DFT results

Task: estimate the r2SCAN meta-GGA result for neutral Ti on the Hf site (Ti_Hf) (site 3 of 3) in TiHf5N6 (P2/m) (24-atom cell).
Answer: electronic DOS in a window of about ±0.4 eV centered on the Fermi energy 0.342 states/eV per atom

Q: What does r2SCAN+SOC give for W substituting for In (W_In) in rock-salt InP (Fm-3m) (25% W)?
A: The electronic DOS in a window of about ±0.4 eV centered on the Fermi energy is 0.551 states/eV per atom.

Q: What does DFT (PBEsol) give for Hf substituting for Y (Hf_Y) (next to 4 Al and 4 Zn) in Al3ZnY4 (P4/mmm) (6.25% Hf)?
A: The electronic DOS in a window of about ±0.4 eV centered on the Fermi energy is 0.588 states/eV per atom.

Task: estimate the r2SCAN+SOC result for Ir2Ca3B (C2/c).
Answer: electronic DOS in a window of about ±0.4 eV centered on the Fermi energy 0.442 states/eV per atom

Task: estimate the LAK result for neutral Pd on the Mg site (Pd_Mg) in GaPd2Mg (Fm-3m) (32-atom cell).
Answer: electronic DOS in a window of about ±0.4 eV centered on the Fermi energy 0.378 states/eV per atom

Q: What does HSE06 hybrid DFT give for Zn5MnZr2Hf4 (Cm)?
A: The electronic DOS in a window of about ±0.4 eV centered on the Fermi energy is 0.355 states/eV per atom.

Q: What does HSE06 hybrid DFT give for a neutral La vacancy (V_La) in InZn3Pd4La2 (P-4m2) (30-atom cell)?
A: The electronic DOS in a window of about ±0.4 eV centered on the Fermi energy is 0.461 states/eV per atom.

Task: estimate the rVV10 result for P substituting for S (P_S) (site 4 of 7) in W3NbS7Te (P3m1) (1 in 21).
Answer: electronic DOS in a window of about ±0.4 eV centered on the Fermi energy 0.381 states/eV per atom

Task: estimate the DFT (PBEsol) result for a neutral Cu vacancy (V_Cu) in Al2Cu4TiSc (P4/mmm) (32-atom cell).
Answer: electronic DOS in a window of about ±0.4 eV centered on the Fermi energy 0.369 states/eV per atom

Q: What does r2SCAN+D3(BJ)-ATM give for As substituting for S (As_S) (next to 3 Cu and 1 Ge) in Cu2GeS3 (Imm2) (1 in 15)?
A: The electronic DOS in a window of about ±0.4 eV centered on the Fermi energy is 0.198 states/eV per atom.

Q: What does vdW-DF2 give for Fe substituting for Pt (Fe_Pt) in Ag3Pt (Pm-3m) (1 in 8)?
A: The electronic DOS in a window of about ±0.4 eV centered on the Fermi energy is 0.412 states/eV per atom, the spin polarization near the Fermi level is -33.62 %, the total magnetization of the cell is 2.869 Bohr magnetons and the maximum atom-resolved spin moment is 2.927 Bohr magnetons.

Task: estimate the r2SCAN+D3(BJ) result for Se substituting for O (Se_O) (3-fold site) in CuCaO2 (Cmcm) (1 in 16).
Answer: electronic DOS in a window of about ±0.4 eV centered on the Fermi energy 0.204 states/eV per atom

Task: estimate the rMS-RPBEl result for Ga4Pt13Y6 (Im-3m).
Answer: electronic DOS in a window of about ±0.4 eV centered on the Fermi energy 0.353 states/eV per atom

Task: estimate the DFT (PBEsol) result for Ag substituting for Ni (Ag_Ni) (site 2 of 2) in Ni4Co3 (I4/mmm) (5% Ag).
Answer: electronic DOS in a window of about ±0.4 eV centered on the Fermi energy 1.164 states/eV per atom, spin polarization near the Fermi level -63.18 %, total magnetization of the cell 36.24 Bohr magnetons and maximum atom-resolved spin moment 1.734 Bohr magnetons

Q: What does HSE06 hybrid DFT give for Yb4Rh7Sb6 (Im-3m)?
A: The electronic DOS in a window of about ±0.4 eV centered on the Fermi energy is 0.302 states/eV per atom.

Q: What does r2SCAN meta-GGA give for Ag substituting for Fe (Ag_Fe) in D019 GaFe3 (16.7% Ag)?
A: The electronic DOS in a window of about ±0.4 eV centered on the Fermi energy is 0.530 states/eV per atom, the spin polarization near the Fermi level is -38.56 %, the total magnetization of the cell is 13.09 Bohr magnetons and the maximum atom-resolved spin moment is 2.804 Bohr magnetons.

Q: What does r2SCAN+rVV10+SOC give for Cu2CaO3 (Pmmn)?
A: The electronic DOS in a window of about ±0.4 eV centered on the Fermi energy is 0.275 states/eV per atom.

Task: estimate the mBEEF result for Al substituting for Zn (Al_Zn) in ZnIrLa (P31m) (1 in 9).
Answer: electronic DOS in a window of about ±0.4 eV centered on the Fermi energy 0.497 states/eV per atom

Q: What does HSE06 hybrid DFT give for AlInAsSb (Pmmn)?
A: The electronic DOS in a window of about ±0.4 eV centered on the Fermi energy is 0.338 states/eV per atom.

Q: What does BLYP give for W substituting for Ir in VIr3 (Pm-3m) (1 in 24)?
A: The electronic DOS in a window of about ±0.4 eV centered on the Fermi energy is 0.726 states/eV per atom.

Q: What does DFT (PBEsol) give for neutral interstitial Mg (Mg_i) in RuSc2MgC (P4/mmm) (30-atom cell)?
A: The electronic DOS in a window of about ±0.4 eV centered on the Fermi energy is 0.485 states/eV per atom.

Task: estimate the r2SCAN meta-GGA result for a neutral Ag vacancy (V_Ag) (site 3 of 3) in CuAg5 (P4/mmm) (24-atom cell).
Answer: electronic DOS in a window of about ±0.4 eV centered on the Fermi energy 0.266 states/eV per atom

Q: What does AM05 give for Cd substituting for Cu (Cd_Cu) in CuPt4 (C2/m) (1 in 6) (remark: doubtful: the average over energy may be far from the value at the Fermi level itself, and can even change the other way)?
A: The electronic DOS in a window of about ±0.4 eV centered on the Fermi energy is 1.109 states/eV per atom.

Task: estimate the HSE06 hybrid DFT result for neutral Cu on the Sn site (Cu_Sn) (5-fold site) in Sn4CuAu2 (C2/m) (28-atom cell).
Answer: electronic DOS in a window of about ±0.4 eV centered on the Fermi energy 0.336 states/eV per atom